AlN (wurtzite), Mg content 16.7% and Zr content 16.7% of cation sites ((0001) growth plane, +1% biaxial strain, disorder represented by a single quasi-random Al32Mg8Zr8N48 supercell) was studied in r2SCAN+rVV10 (remark: this method missed its lab check), where its optical permittivity perpendicular to c equals 4.95 and its optical permittivity along c equals 5.17.
Within PBEsol, wurtzite AlN with Ca on 8.33% of the cation sites and Zr on 8.33% of the cation sites ((0001) film at +3% biaxial strain, one quasi-random Al40Ca4Zr4N48 cell, single domain) (remark: not checked against measurements) is found to have a piezoelectric constant e33 of 2.72 C/m², a piezoelectric constant e31 of -0.54 C/m², a piezoelectric constant e15 of -0.17 C/m² and a piezoelectric constant e31,f of a clamped film of -2.10 C/m².
One NO molecule in hydrogenated amorphous carbon (a-C:H) with 36% H (modelled as C96H54) (at one cell's bottleneck, in a ring of 21 C atoms, centred 1.29 Å from the nearest atom of the undisturbed glass, closest contact O to H 2.07 Å) was studied in PBE0-D3(BJ) on r2SCAN+rVV10 geometries (remark: not checked against measurements; the glass is a bond-switching model; the search can miss sites where the gas takes an electron or reacts), where its barrier to permeation (highest point of the easiest path through the glass, relative to the free gas) equals 1.06 eV and its barrier to diffusion (highest point of the easiest path through the glass, relative to the lowest site) equals 1.37 eV.
The initial uptake of (ethylcyclopentadienyl)(pyrrolyl)ruthenium after the inhibitor aniline (100 Pa; a full layer wherever it stays) on bare Ru(0001) versus methylated amorphous SiO2 (a model of SiOCH), with 2.8 Si-CH3 and 1.4 OH per nm² (precursor at 10 Pa) was studied in transition-state theory on r2SCAN+rVV10 (no better than guessing on published processes) (remark: this method missed its lab check on sticking probabilities; first steps on ideal surfaces, not a film's selectivity; one patch of a glass that a learned potential made; the slab may have a lower form; this approach missed its lab check on selectivity; uptake on Ru(0001) may be too high; uptake on SiOCH is rough), where its log10 of the uptake rate on Ru(0001) over that on SiOCH (150 °C) equals 13.9, its log10 of the uptake rate on Ru(0001) over that on SiOCH (250 °C) equals 11.4 and its log10 of the uptake rate on Ru(0001) over that on SiOCH (350 °C) equals 9.7.
Within ωB97M-V//ωB97X-D3(BJ), the gas-phase dissociative electron attachment e⁻ + TaEt → Ta + C2H5⁻ (remark: not checked against measurements; an atom's spin-orbit lowering may be too small) is found to have a thermochemical threshold energy at 0 K of 2.50 eV.
Zr in an interstitial position in silicon-I (charge +1, spin 3/2, about Td symmetry, nucleus: Si with 4 Si at 2.34 to 2.36 Å, 4.54 Å from the atom with the most spin, mean of 12 alike) was studied in HSE06 (remark: the isotropic part lacks core polarization), where its principal ²⁹Si hyperfine value (smallest in size) equals -3.92 MHz, its principal ²⁹Si hyperfine value (middle in size) equals -3.98 MHz and its principal ²⁹Si hyperfine value (largest in size) equals -4.25 MHz.
Within LAK + Boltzmann transport with a constant mean free path, Y2Al in Pnma (r2SCAN structure, axes b < a < c) (remark: not checked against measurements) is found to have a transverse orbital magnetoresistance Δρ/ρ (averaged over three axes, with field times mean free path at 100 T nm) of 1.6 %, a transverse orbital magnetoresistance Δρ/ρ (averaged over three axes, with field times mean free path at 1000 T nm) of 42 %, a longitudinal orbital magnetoresistance Δρ/ρ (averaged over three axes, with field times mean free path at 100 T nm) of 0.60 % and a longitudinal orbital magnetoresistance Δρ/ρ (averaged over three axes, with field times mean free path at 1000 T nm) of 8.8 %.
Within r2SCAN, polar o-HfO2 with 6.25% of the cations replaced by La and 1.56% of the O sites left vacant as compensation ((001) thin film under -2% epitaxial strain, equal biaxial, one Hf30La2O63 SQS supercell, single-domain, Cartesian 1 along the longest lattice vector of the polar cell, 3 along +P with fluorite as the zero of polarization) (remark: not checked against measurements) is found to have an elastic constant C44 of 94 GPa, an elastic constant C55 of 91 GPa and an elastic constant C66 of 133 GPa.
the gas-phase dissociative electron attachment e⁻ + isoprene → CH2CHC(CH2)2⁻ + H (parent molecule: 2-methyl-1,3-butadiene) was studied in r2SCAN-D4//ωB97X-D3(BJ) (remark: not checked against measurements), where its thermochemical threshold energy at 0 K equals 3.04 eV.
An In atom (bonded to 6 O at 2.10 to 2.28 Å) in amorphous In-Ga oxide (In:Ga = 1:1) (defect-free, quenched sample 1) was studied in r2SCAN (remark: such values missed their lab check, which had only other elements; a learned potential made the glass), where its quadrupole coupling C_Q of ¹¹⁵In equals 104 MHz and its field-gradient asymmetry η equals 0.70.
the C + S system (two neutral atoms in free space) (collision treated classically, repulsive wall only, lowest state found, as a function of relative translational energy) was studied in scalar-relativistic MP2 (remark: not checked against measurements; the basis may hold a barely bound electron too tightly), where its momentum-transfer cross section (at 3000 eV) equals 0.153 Å².
Within HSE06, a substitutional chlorine impurity (Cl_O) in amorphous InGaZnO4 prepared by melt quenching at 3 K/ps (O site, original bond lengths 1.98 Å (Zn) and 2.15, 2.17, 2.19 Å (In), Fermi energy at the CBM, relative to ½Cl2 and ½O2) (remark: a learned potential made the glass; not checked against measurements; one site in one model) is found to have a formation energy (charge +1) of 2.05 eV.
Within r2SCAN + transition-state theory with a kT/h prefactor, a (Si2Ga)≡N• dangling bond near the Si3N4/polar GaN interfaces (1.3 Å into the amorphous Si3N4 from interface 1, the Ga face, (0001), of GaN against Si3N4, total charge +1, reaction: N-H + H on an anion → bare N + H2) (remark: one path at one site in one model; more than one step, with one saddle converged; a lower spin state wasn't relaxed; no saddle lies above both ends; not checked against measurements) is found to have a log10 of the zero-point-corrected forward rate per second (at 125 °C) of -39.2 and a log10 of the zero-point-corrected forward rate per second (at 400 °C) of -17.7.
the gas-phase dissociative ionization e⁻ + GaCl2(dmae) → GaCl(dmae)⁺ + Cl + 2 e⁻ (dmae: 2-dimethylaminoethoxo) was studied in r2SCAN-D4//ωB97X-D3(BJ) (remark: not checked against measurements), where its thermochemical threshold energy at 0 K equals 10.66 eV.
Within r2SCAN, sphalerite-structure Ga0.75Sc0.25N:La (16.7 at.% of cations) (0 GPa, Ga28Sc12La8N48 quasirandom supercell, single configuration) (remark: not checked against measurements) is found to have an energy relative to the wurtzite phase of 49.9 meV per formula unit.
the reaction In(SiH3)(g) → In(g) + SiH3(g) was studied in r2SCAN-D4//ωB97X-D3(BJ) (remark: not checked against measurements), where its bond dissociation energy at 0 K equals 1.92 eV.